Calculated properties

| formula | space group | system | lab value | theory | calculated band-gap energy [eV] |
|---|---|---|---|---|---|
| PbCGe2Si6 | Cm | - | - | GFN1-xTB (tight binding) | 0.00 |
| Ag₂Nb₃Se₆Te | Amm2, #38 | (010) surface, 10.2 Å thick layer | - | HSE06 hybrid DFT | 0.00 |
| PtPd₃Te₈ | C2/m, #12 | - | - | HSE06+D3(BJ) | 0.00 |
| MoGeSi | P4/nmm | - | - | optB88-vdW | 0.00 |
| Nb₅Pd₄As₄ | - | thin film exposing the (110) face, ~7 Å thick, outermost Pd replaced by Au | - | HSE06 hybrid DFT | 0.00 |
| LaRhSiN | P4/nmm, #129 | (100) surface, 7.9 Å thick layer | - | r2SCAN+SOC | 0.00 |
| CdAlCl4 | P-1 | sheet, 2 layers | - | HSE06+D3 | 3.88 |
| LiScPdGe | F4̄3m, #216 | (110) surface, 8.8 Å thick layer | - | r2SCAN meta-GGA | 0.00 |
| Ti₃Nb₂Al₂ | R3̄m, #166 | (0001) surface, 13.3 Å thick layer | - | HSE06 hybrid DFT | 0.00 |
| Ag₄Sn₂Se₅ | R3̄m, #166 | (101̄1) surface, 3.6 Å thick layer | - | HISS | 0.00 |
| Sr₄PbS₅ | I4/mmm, #139 | (100) surface, 6.3 Å thick layer | - | r2SCAN+rVV10 | 0.26 |
| TaMo₃Se₈ | Pm, #6 | two-dimensional (2D) nanosheet, layer count 1 | - | r2SCAN+rVV10 | 0.00 |
| YPdNiIn | - | thin film exposing the (110) face, ~9 Å thick, outermost In replaced by Pb | - | HISS+SOC | 0.00 |
| TaIr | Pmma, #51 | (001) surface, 14.4 Å thick layer | - | HSE12s | 0.00 |
| SrAuP | I4₁md, #109 | (100) surface, 4.3 Å thick layer | - | HSE06 hybrid DFT | 0.64 |
| ZnTe | P6₄22, #181 | (112̄0) surface, 7.1 Å thick layer | bulk ZnTe (sphalerite, F-43m): band gap = 2.25 eV (at Γ) | HISS | 1.55 |
| scheelite-type BaWO₄ | - | - | - | DFT-LDA | 4.57 |
| Zr₂CoNi | P2₁/m, #11 | (010) surface, 6.0 Å thick layer | - | HISS | 0.00 |
| MgZn₂Se₂Te | Imm2, #44 | (100) surface, 4.1 Å thick layer | - | r2SCAN meta-GGA | 3.19 |
| CoGeTe | Pbca, #61 | (001) surface, 11.0 Å thick layer | bulk CoGeTe (orthorhombic, Pbca): band gap = 0.6 eV (approximate) | r2SCAN+rVV10 | 0.34 |
| TiBi | P4/nmm | sheet, 3 layers | - | DFT-LDA | 0.00 |
| Sc₂AsSe | R3̄m, #166 | (112̄0) surface, 3.8 Å thick layer | - | r2SCAN+SOC | 0.00 |
| SnGeS2Se2 | Cm | sheet, 4 layers | - | r2SCAN+D3(BJ) | 0.16 |
| CaIn₂Ir₄Sn₄ | - | thin film exposing the (001) face, thickness ≈ 14 Å, indices referred to the ordered cell, Ga substituted for the outermost Sn | - | HSE06 hybrid DFT | 0.00 |